- a single Fe adatom on W(100): RPBE (remark: the same calculation in r2SCAN+rVV10 missed its lab check on barriers) lowest-barrier direction's hop activation energy 1.082 eV, second-lowest directional hopping barrier for surface diffusion 1.082 eV, energy barrier for the exchange mechanism with a surface atom 1.682 eV
- SiH₃SiH₂/PF₃-covered δ-Ni₂Si(100) (b < a < c, Ni-terminated, 2.9 PF₃/nm²), 1.05 nm² cell: rev-vdW-DF2 (remark: this method missed its lab check on clean surfaces; the layer rearranges into a higher form than its reference, and a lower one may exist; a bond is so stretched that an adsorbate may be little more than its pieces) change in adsorption energy relative to the clean surface (positive = weaker binding) 0.29 eV
- wurtzite ZnO [P63mc], Cu on Zn's site next to Na on Zn's site, charge 0, spin 1, about Cs symmetry, nucleus: O with 1 Cu at 1.93 Å and 3 Zn at 1.99 to 2.02 Å, 1.93 Å from the atom with the most spin: DD-PBE0 on HSE06 geometries ¹⁷O A_iso -4.60 MHz, anisotropic part b of the ¹⁷O hyperfine interaction (A∥ = a_iso + 2b) 4.09 MHz, electric quadrupole interaction constant eQV_zz/h of O-17 1.03 MHz, local spin population from Voronoi analysis 0.092 electrons
- PtAl₂ (platinum dialuminide) [Fm3̄m], Zn_Pt center: r²SCAN q_Bader(Zn) -2.50 e, atomic magnetic moment of zinc 0 μB, relaxation volume 0.2 Å³, minimum Zn-Al distance 2.58 Å
- BN [F-43m], Hf migration by the interstitial mechanism, path: the lowest for long-range travel, charge +4: GGA-PBEsol (remark: not checked against measurements) lowest principal value of the elastic dipole difference, saddle point minus orientation-averaged ground state (positive = expansive) -17.0 eV, intermediate principal component of the activation elastic dipole, saddle point minus orientation-averaged ground state (positive if it expands the crystal) 11.3 eV, ΔP_max, largest principal elastic dipole of the transition state after subtracting the orientation-averaged ground-state dipole (positive for dilatation of the crystal) 28.9 eV
- an As dangling bond (backed by two Ga and one As) near the interface of Al2O3 on As-terminated GaAs(001), 1.6 Å into the GaAs from interface 2, the lower As-terminated (001) face of GaAs against Al2O3, total charge 0, reaction: As-H + H′2 → As-H′ + HH′: RPBE (remark: one path at one site in one model; an end point may not be fully relaxed; the path dips below its end; not checked against measurements) energy of the final state with respect to the neutral passivated site alone and a free H₂ molecule 0.60 eV
- monoclinic zirconium dioxide [P2₁/c], Sc_Zr-Sc_Zr pair, in its lowest form at each charge: HSE (remark: the pair may not be bound; not checked against measurements) ΔE_form at ε_vol = -1.5% (hydrostatic), q = -2, EF at VBM 20 meV, ΔE_form at ε_vol = +1.5% (hydrostatic), q = -2, EF at VBM 11 meV, change in defect formation energy at -2% biaxial strain in the (001) plane for charge state -2, with the Fermi level at the VBM 224 meV, change in defect formation energy at +2% biaxial strain in the (001) plane for charge state -2, with the Fermi level at the VBM -123 meV, change in defect formation energy at -1% strain under uniaxial stress along [100], charge state -2, Fermi level at the VBM 77 meV, change in defect formation energy at +1% strain under uniaxial stress along [100], charge state -2, Fermi level at the VBM -72 meV
- otherwise bare InAs(110), reaction Ga(CH3)2* → GaCH3* + CH3* (decomposition of an adsorbed fragment; the group's CH3 moves to a surface In atom that is bonded to its site, and its Ga atom bonds to a surface As atom that is two bonds from its site) at two bonded surface atoms (In-CH3 and As-Ga(CH3)2), 1.57 nm² cell: rev-vdW-DF2//r2SCAN+rVV10 (remark: r2SCAN+rVV10 missed its lab check on barriers) E_act 0.97 eV, reverse reaction barrier 0.46 eV
- baddeleyite-type hafnia, S_O-Nb_Hf pair, charge 0, spin 1/2, on the O site with 3 Hf at a mean 2.08 Å, about C1 symmetry, nucleus: Hf with 7 O at 2.04 to 2.23 Å, 3.49 Å from the atom with the most spin: HSE (remark: hardly checked against measurements for such a metal; the isotropic part lacks core polarization) smallest-magnitude principal value of the ¹⁷⁷Hf hyperfine tensor 11.3 MHz, ¹⁷⁷Hf HFC principal value Aii (second largest in magnitude) 12.1 MHz, ¹⁷⁷Hf A-tensor eigenvalue of largest magnitude 13.1 MHz
- Ga adsorbed on free-standing single-layer 2H-WS₂: r2SCAN+rVV10 (remark: depends on the cell's size; not checked against measurements) binding energy of the free neutral atom to the sheet (positive if bound) 1.05 eV
- gas-phase formation of MoH₂(O)₂ and SiH₃Cl from MoH(O)₂Cl and SiH₄ via ligand exchange: PBE0-D3(BJ)//ωB97X-D3(BJ) (remark: not checked against measurements) enthalpy of the singlet transition state relative to the separated reactants at 298 K 71.5 kJ/mol
- alpha-quartz SiO2 [P3221], As on Si's site next to Ga on Si's site, in its lowest form at each charge: DD-r2SCAN (remark: not checked against measurements) lowest eigenvalue of the elastic dipole tensor in charge state 0 (positive for lattice expansion) -1.4 eV, second-largest principal component of the elastic dipole tensor for charge state 0 (positive if the defect expands the lattice) 1.2 eV, largest principal value of the elastic dipole tensor in charge state 0 (positive for lattice expansion) 3.8 eV
- aqueous-phase reaction of HF and H₃O⁺ with the Si cluster model SiH₂(OH)-SiH₃ that breaks the Si–Si bond, 3 further explicit waters, etchant at 1 mol/L, its parts already together, an alternative to the lowest path found, associative path: ωB97M-V/SMD//B3LYP-D4 (remark: this method missed its lab check) Δ‡G at 25 °C (greatest increase from the reactants or any preceding local minimum) 105.5 kJ/mol
- AlH₂* → AlH* + H* on η2-CuAl(001) (Al/Cu-terminated, axis convention b < c < a): harmonic transition-state theory on rev-vdW-DF2 (remark: this method missed its lab check on barriers) log10(kf/s⁻¹) at 200 °C 8.0, log10(kf/s⁻¹) at 300 °C 8.9, log10(kf/s⁻¹) at 400 °C 9.6, log₁₀(k_−1/s⁻¹), reverse step, per site with θ = 1 for each reacting adsorbate, T = 300 °C 9.0
- a-InGaZnO₄ (6.9 OH/nm²), reaction O-InEt2* + H2O → O-InEt(OH)* + C2H6 (co-reactant's ligand exchange; following O-H* + InEt3 → O-InEt2* + C2H6; the grafted In is bonded to two O of the surface), 1.16 nm² cell: r2SCAN+rVV10 (remark: one patch of a glass that a learned potential made; other bonds change too) μz(TS) − μz(initial surface) per cell with z pointing out of the surface 0.37 e Å, slab HOMO energy vs. vacuum after reaction (any gas-phase product removed) -5.18 eV, vacuum-referenced LUMO level of the slab after the step and desorption of any gaseous product -3.20 eV, shift in the cell's dipole toward the vacuum after the step and purge of any gaseous product, referenced to the pre-step surface 0.44 e Å
- reaction Ni(CH2CHCH2)(Cp)* → Ni(CH2CHCH2)* + (Cp)* on Al/Ni-terminated NiAl(110) precovered with 10.7 H per nm², 0.94 nm² cell: optB88-vdW//rev-vdW-DF2 (remark: the same calculation in rev-vdW-DF2 missed its lab check on clean surfaces' barriers; a lower path may have been missed; DFT didn't follow the whole path) forward activation barrier from the adsorbed reactant 0.82 eV, ETS − E(gas-phase reactant) 0.15 eV
- amorphous phase of In-Ga-Zn-O with 4:1:1 cation stoichiometry, O atom (bonded to 3 In; 3.45 Å from the defect) at interstitial H (charge -1; as a hydroxyl; nearest metals In at 2.6 Å, In at 2.7 Å, In at 2.8 Å, Zn at 3.2 Å and In at 3.2 Å): r²SCAN (remark: such values missed their lab check; a learned potential made the glass; it may ionize in a larger cell; metals trap two of the electrons, and in HSE06 such forms are almost never as stable as charge +1) ¹⁷O quadrupole coupling C_Q (eQV_zz/h) 4.95 MHz, quadrupolar asymmetry parameter ηQ 0.23
- elementary step SiH₄(ads) + F(ads) → SiH₃(ads) + HF(ads) on tetragonal WSi₂(112) (Si termination) precovered with 16.9 F nm⁻², 1.24 nm² cell: rev-vdW-DF2 (remark: this method missed its lab check on clean surfaces' barriers; the surface itself rearranges; the layer rearranges into a lower form than its reference; the layer has a lower arrangement that the search missed; the layer rearranges into a higher form than its reference, and a lower one may exist; may include a further rebuilding of the surface) activation energy relative to the separately adsorbed reactants 2.41 eV
- MoP (molybdenum phosphide) [P6̄m2], Inᵢ center: optB86b-vdW on r2SCAN geometries (remark: not checked against measurements; it pushes an atom of P off its site) E_sol(In) vs. bulk In 7.64 eV
- amorphous ZrO2 on amorphous Al2O3, O vacancy (charge +2; 1.8 Å into the amorphous ZrO2 from the interface; nearest its centre are O at 2.0 Å, O at 2.2 Å and O at 2.3 Å) in a stack: PBEsol on HSE06 geometries (remark: atoms' shifts narrowly missed their lab check; one small model of the interface; includes a wider rearrangement of the stack) defect-induced initial-state O 1s CLS of a single atom at 3.2 Å from the centre of the defect 0.15 eV, defect-induced initial-state O 1s CLS of a single atom at 3.3 Å from the centre of the defect 0.30 eV, initial-state Zr 3d core-electron binding energy shift (ΔCEBE) induced by the defect on one atom lying 3.4 Å from its centre, the lower in value of 2 classes at that radius 0.23 eV, defect-induced ΔEB(Zr 3d) (initial state, one atom 3.4 Å from the defect center, higher of 2 distinct values there) 0.42 eV, defect-induced initial-state Al 2p CLS of a single atom at 3.6 Å from the centre of the defect 0.62 eV
- a single Ta adatom on Ru(10-10): transition-state theory on PBEsol (remark: the same calculation in r2SCAN+rVV10 missed its lab check on barriers; the prefactor is assumed, and may be tenfold off) surface exchange rate per path for the adatom at 25 °C 7.9e-20 s⁻¹, surface exchange rate per path for the adatom at 100 °C 1.9e-13 s⁻¹, surface exchange rate per path for the adatom at 250 °C 3.4e-06 s⁻¹, surface exchange rate per path for the adatom at 400 °C 0.036 s⁻¹
- wurtzite GaN [P63mc], Fe on Ga's site next to interstitial N, charge +2, spin 2, about C1 symmetry, nucleus: Ga with 4 N at 1.93 to 1.96 Å, 3.18 Å from the atom with the most spin: DD-PBE0 on HSE06 geometries (remark: may be spin-contaminated) CQ(⁶⁹Ga) -8.19 MHz, local spin population from Voronoi analysis 0.009 electrons
- amorphous Al₂O₃ with 7.2 F atoms/nm², intact adsorbed AsH3, coverage 0.90 per nm²: r2SCAN on r2SCAN+rVV10 geometries (remark: one small patch, and a learned potential made the glass; the surface is metastable, as it has a lower form) adsorbate-induced vacuum level shift relative to the adsorbate-free surface -0.83 eV
- rutile titanium dioxide, Ag_Ti center, charge 0, spin 1/2, about D2h symmetry, nucleus: O with 2 Ti at 1.89 to 1.90 Å and 1 Ag at 2.09 Å, 2.09 Å from the atom with the most spin, mean of 2 alike: DD-PBE0 on HSE06 geometries (remark: this charge is never the stable one) ¹⁷O A_iso -82.4 MHz, anisotropic part b of the ¹⁷O hyperfine interaction (A∥ = a_iso + 2b) -25.5 MHz, electric quadrupole interaction constant eQV_zz/h of O-17 -4.89 MHz, local spin population from Voronoi analysis 0.166 electrons
- VN [P-6m2], Nb migration by the vacancy mechanism, on V's site, paired with a vacancy of V: RPBE on r2SCAN geometries (remark: not checked against measurements) solute–vacancy binding enthalpy at 0 K (positive when the pair is bound) 0.57 eV
- the aqueous cleavage of the Si-N bond of Si(OSiH3)(NH2)2-NHSiH3 (a cluster model of silicon oxynitride) by HF2⁻ with NH4⁺, 3 further explicit waters, etchant at 1 mol/L, its parts already together, associative path: r2SCAN-D4/SMD//B3LYP-D4 (remark: this method missed its lab check; probably overstates the barrier, as another protonated group would leave first; another path, with a much lower barrier, may be taken instead; ωB97M-V's Si-N barriers are far below those from measured etch rates) Δ‡G at 25 °C (greatest increase from the reactants or any preceding local minimum) 53.1 kJ/mol, log10 of the Eyring rate constant per bond (s⁻¹) at 25 °C and 1 M preassociated etchant 3.5
- a shorted capacitor of polar (Pca21) ZrO2 (001) between Mo(110) electrodes, 8 cation planes thick, bcc Mo strained to fit the film, abrupt single-domain model, polarization counted from cubic fluorite, with 1/2 H added for each outermost cation at its top interface: PBEsol on r2SCAN+rVV10 geometries (remark: not checked against measurements; such voltages were far off in lab checks, mostly with the wrong sign) internal bias voltage at zero displacement field (top minus bottom electron barrier height) 0.03 V
- zincblende boron arsenide, vanadium-for-B substitution, net spin 2 μB at charge 0 and 3 μB at charge -1, in a metastable form at charge -1: HSE06 + one-dimensional multiphonon theory (remark: such values missed their lab check badly, and real capture can be far faster) electron capture cross section by direct multiphonon emission at room temperature for the defect in charge state 0 2.2e-14 cm², electron capture cross section by direct multiphonon emission at 150 K for the defect in charge state 0 4.2e-14 cm², electron capture cross section by direct multiphonon emission at 450 K for the defect in charge state 0 1.4e-14 cm², electron capture coefficient Cn at room temperature by direct multiphonon capture, initial charge state 0 4.3e-07 cm³/s, Eσ for electron capture near 300 K, initial charge state q = 0 -0.03 eV
- Ge (germanium), Va_Ge-C_Ge pair, at the measured lattice, charge -2, spin 1, about Cs symmetry, nucleus: Ge with 3 Ge at 2.49 to 2.52 Å, 4.19 Å from the atom with the most spin, mean of 2 alike: HSE (remark: the isotropic part lacks core polarization) a_iso(⁷³Ge) -95.6 MHz, b(⁷³Ge) (hyperfine tensor with A∥ = a + 2b) -3.61 MHz
- amorphous phase of In-Ga-Zn-O with 1:2:1 cation stoichiometry, O atom (bonded to 1 In and 2 Ga; 3.06 Å from the defect) at interstitial H (charge -1; as a hydroxyl; nearest metals In at 2.6 Å, In at 2.6 Å, Ga at 2.7 Å, Ga at 2.8 Å and Ga at 3.0 Å): LAK on r2SCAN geometries (remark: such values missed their lab check; a learned potential made the glass; metals trap two of the electrons, and in HSE06 such forms are almost never as stable as charge +1; includes a lasting rearrangement of the glass) ¹⁷O quadrupole coupling C_Q (eQV_zz/h) 3.93 MHz
- the product complex of the gas-phase silylation Cu(dmap)2 + Si2H6 → Cu(SiH3)(dmap) + SiH3OCH(CH2N(CH3)2)(CH3), doublet; dmap: 1-dimethylamino-2-propoxide: ωB97X-D3(BJ) Si–O separation for the bond created by the reaction 1.65 Å, Mayer bond index of the Si-O bond that the reaction creates 1.05
- wurtzite beryllium oxide, Znᵢ diffusion, path: the lowest for long-range travel within one plane, charge 0: GGA-PBEsol (remark: not checked against measurements) diffusion barrier 1.12 eV